DFT results

- ABC-type thermal CoAl ALD on Al/Co-terminated CoAl(110) (A = Co(CH2CHCH2)(CO)3, B = Al(N(CH3)2)3, C = H2), doses: 10 Pa for 2 s then 100 Pa for 10 s then 100 Pa for 10 s, with 5 s purges: a mean-field microkinetic model on optB88-vdW//rev-vdW-DF2 (worse than guessing on published processes) (remark: this model missed its lab check; growth from the precursor alone may be false; the model has no sink for the precursor's carbon, so any that stays limits growth; self-limited growth, off the film's composition, with solid Al2O3 favoured; not yet steady) net growth per cycle (GPC) of Al at 100 °C -0.0071 atoms/nm², net growth per cycle (GPC) of Co at 100 °C 0.38 atoms/nm²
- thermal ALD of Al3Sc on Al/Sc-terminated Al3Sc(111) from Sc(N(CH3)2)3, then Al(C2H5)3, doses: 10 Pa for 2 s then 100 Pa for 10 s, with 5 s purges: a mean-field microkinetic model on r2SCAN+rVV10//rev-vdW-DF2 (worse than guessing on published processes) (remark: this model missed its lab check; growth from the precursor alone may be false; the model has no sink for the precursor's carbon, so any that stays limits growth; saturation is unsure, as dense layers rebuild the surface; no growth of Al3Sc, with solid C favoured; that may be false, as this functional puts deposition too far uphill) net growth per cycle (GPC) of Al at 300 °C 0.00 atoms/nm², net growth per cycle (GPC) of Sc at 300 °C 0.00 atoms/nm²
- thermal ALD of RuAl on Al-terminated RuAl(100) from Ru(C6H6)(chd), then Al(N(CH3)2)3, then H2, doses: 10 Pa for 2 s then 100 Pa for 10 s then 100 Pa for 10 s, with 5 s purges, chd: 1,3-cyclohexadiene: a mean-field microkinetic model on r2SCAN+rVV10//rev-vdW-DF2 (worse than guessing on published processes) (remark: this model missed its lab check; growth from the precursor alone may be false; the model has no sink for the precursor's carbon, so any that stays limits growth; some by-products' volatility is assumed; the cycles deposit an excess of the co-reactant's metal, with solid AlN favoured; the co-reactant alone keeps depositing its own metal) net growth per cycle (GPC) of Al at 300 °C 5.0 atoms/nm², net growth per cycle (GPC) of Ru at 300 °C 0.00 atoms/nm², net growth per cycle (GPC) of Al at 400 °C 400 atoms/nm², net growth per cycle (GPC) of Ru at 400 °C 0.0083 atoms/nm²
- thermal ALD of CuAl2 on Al-terminated θ-CuAl2(001) from [CuCl]3, then Al(CH3)2Cl, then H2, doses: 10 Pa for 2 s then 100 Pa for 10 s then 100 Pa for 10 s, with 5 s purges: a mean-field microkinetic model on RPBE//rev-vdW-DF2 (worse than guessing on published processes) (remark: this model missed its lab check; growth from the precursor alone may be false; saturation is unsure, as dense layers rebuild the surface; self-limited growth, off the film's composition, with solid C favoured; the amount may depend on the film's assumed reach) net growth per cycle (GPC) of Al at 300 °C 6.2 atoms/nm², net growth per cycle (GPC) of Cu at 300 °C 14 atoms/nm², net growth per cycle (GPC) of Al at 400 °C 28 atoms/nm², net growth per cycle (GPC) of Cu at 400 °C 24 atoms/nm²
- three-step thermal RhAl ALD on the Al/Rh-terminated (110) face of RhAl with [RhCl(CO)2]2, AlI3 and H2 pulsed in that order, doses: 10 Pa for 2 s then 100 Pa for 10 s then 100 Pa for 10 s, with 5 s purges: a mean-field microkinetic model on rev-vdW-DF2 (worse than guessing on published processes) (remark: this model missed its lab check; growth from the precursor alone may be false; the model has no sink for the precursor's carbon, so any that stays limits growth; by-products leave only because the model's crowding weakens their binding; self-limited growth, off the film's composition, with solid C favoured) net growth per cycle (GPC) of Al at 100 °C 0.019 atoms/nm², net growth per cycle (GPC) of Rh at 100 °C 3.1 atoms/nm²
- thermal ALD of Al3Ta on Al-terminated Al3Ta(110) using TaI5 and then Al(CH3)3, doses: 10 Pa for 2 s then 100 Pa for 10 s, with 5 s purges: a mean-field microkinetic model on r2SCAN+rVV10//rev-vdW-DF2 (worse than guessing on published processes) (remark: this model missed its lab check; growth from the precursor alone may be false; saturation is unsure, as dense layers rebuild the surface; no growth of Al3Ta, with solid TaC favoured; that may be false, as this functional puts deposition too far uphill) net growth per cycle (GPC) of Al at 200 °C 0.00 atoms/nm², net growth per cycle (GPC) of Ta at 200 °C 0.00 atoms/nm²
- thermal ALD Al3Ti film deposited on the Al-terminated Al3Ti(110) substrate by dosing TiCl4 before Al(CH3CH(CH2)CH3)3 in each cycle, doses: 10 Pa for 2 s then 100 Pa for 10 s, with 5 s purges: a mean-field microkinetic model on r2SCAN+rVV10//rev-vdW-DF2 (worse than guessing on published processes) (remark: this model missed its lab check; the cycles deposit an excess of the co-reactant's metal, off the film's composition; the co-reactant alone keeps depositing its own metal; the outcome rests on a by-product's vapour pressure, which is very unsure) net growth per cycle (GPC) of Al at 200 °C 310 atoms/nm², net growth per cycle (GPC) of Ti at 200 °C 5.5 atoms/nm²
- NiAl film grown by thermal ALD from successive Ni(CH2CHCH2)2, Al(CH3)2Cl and H2 exposures, in that order, on Al/Ni-terminated NiAl(110), doses: 10 Pa for 2 s then 100 Pa for 10 s then 100 Pa for 10 s, with 5 s purges: a mean-field microkinetic model on rev-vdW-DF2 (worse than guessing on published processes) (remark: this model missed its lab check; growth from the precursor alone may be false; the model has no sink for the precursor's carbon, so any that stays limits growth; self-limited growth, with solid C favoured) net growth per cycle (GPC) of Al at 200 °C 0.89 atoms/nm², net growth per cycle (GPC) of Ni at 200 °C 0.87 atoms/nm²
- three-step thermal ALD of TiAl on aluminum-terminated γ-phase TiAl(110) with TiBr4, Al(CH3)3 and H2 dosed in that order, doses: 10 Pa for 2 s then 100 Pa for 10 s then 100 Pa for 10 s, with 5 s purges: a mean-field microkinetic model on rev-vdW-DF2 (worse than guessing on published processes) (remark: this model missed its lab check; saturation is unsure, as dense layers rebuild the surface; no growth of TiAl, with solid TiC favoured; that may be false, as this functional puts deposition too far uphill; not yet steady) net growth per cycle (GPC) of Al at 100 °C 0.00 atoms/nm², net growth per cycle (GPC) of Ti at 100 °C 0.017 atoms/nm², net growth per cycle (GPC) of Al at 300 °C 0.025 atoms/nm², net growth per cycle (GPC) of Ti at 300 °C 0.00 atoms/nm²
- thermal ALD of IrAl on Al/Ir-terminated IrAl(110) from IrCp(CO)2, then Al(CH3)3, then H2, doses: 10 Pa for 2 s then 100 Pa for 10 s then 100 Pa for 10 s, with 5 s purges: a mean-field microkinetic model on RPBE//rev-vdW-DF2 (worse than guessing on published processes) (remark: this model missed its lab check; the model has no sink for the precursor's carbon, so any that stays limits growth; no growth of IrAl, with solid C favoured; that may be false, as this functional puts deposition too far uphill; not yet steady) net growth per cycle (GPC) of Al at 200 °C 0.00 atoms/nm², net growth per cycle (GPC) of Ir at 200 °C 0.13 atoms/nm²